First-principles data

Task: estimate the r2SCAN result for orthorhombic ZrMo2O8.
Answer: powder d_eff 1.25 pm/V, maximum SHG coefficient d for parallel pump and harmonic polarizations 2.64 pm/V and Miller coefficient 0.084 pm/V

Task: estimate the r2SCAN result for BaCaAuBi (F-43m, cubic).
Answer: powder d_eff 89.9 pm/V, maximum SHG coefficient d for parallel pump and harmonic polarizations 123 pm/V, refraction index 4.72 and Miller coefficient 0.009 pm/V

Task: estimate the r2SCAN result for Zn8Se7S (F-43m).
Answer: powder d_eff 17.7 pm/V, maximum SHG coefficient d for parallel pump and harmonic polarizations 24.1 pm/V, refraction index 2.506 and Miller coefficient 0.120 pm/V

Task: estimate the r2SCAN result for GeNF (Cmc21, orthorhombic).
Answer: powder d_eff 3.57 pm/V, maximum SHG coefficient d for parallel pump and harmonic polarizations 6.10 pm/V and Miller coefficient 0.267 pm/V

Q: What does r2SCAN give for Ge4Se3S (Pmn21)?
A: The powder d_eff is 320 pm/V, the maximum SHG coefficient d for parallel pump and harmonic polarizations is 709 pm/V and the Miller coefficient is 0.040 pm/V.

Q: What does r2SCAN give for Sr6Bi2O11 (P1, triclinic)?
A: The powder d_eff is 2.38 pm/V, the maximum SHG coefficient d for parallel pump and harmonic polarizations is 5.00 pm/V and the Miller coefficient is 0.103 pm/V.

Q: What does r2SCAN give for Zr2Ru3Sb2 (R3m, rhombohedral)?
A: The powder d_eff is 90.8 pm/V, the maximum SHG coefficient d for parallel pump and harmonic polarizations is 121 pm/V and the Miller coefficient is 0.008 pm/V.

Task: estimate the r2SCAN result for Pr4O4Se3 (Amm2, orthorhombic).
Answer: powder d_eff 26.7 pm/V, maximum SHG coefficient d for parallel pump and harmonic polarizations 47.7 pm/V and Miller coefficient 0.114 pm/V

Task: estimate the r2SCAN result for ZnTeO4 (Pnc2, orthorhombic).
Answer: powder d_eff 6.06 pm/V, maximum SHG coefficient d for parallel pump and harmonic polarizations 7.20 pm/V and Miller coefficient 0.139 pm/V

Q: What does r2SCAN give for Sr2Al2O5 (Ima2)?
A: The powder d_eff is 0.28 pm/V, the maximum SHG coefficient d for parallel pump and harmonic polarizations is 0.55 pm/V and the Miller coefficient is 0.023 pm/V.

Q: What does r2SCAN give for Ba(BF4)(PF6) (P-62m)?
A: The powder d_eff is 0.03 pm/V, the maximum SHG coefficient d for parallel pump and harmonic polarizations is 0.04 pm/V and the Miller coefficient is 0.042 pm/V.

Task: estimate the r2SCAN result for SrBi2SnO6 (R3, rhombohedral).
Answer: powder d_eff 7.08 pm/V, maximum SHG coefficient d for parallel pump and harmonic polarizations 9.77 pm/V and Miller coefficient 0.104 pm/V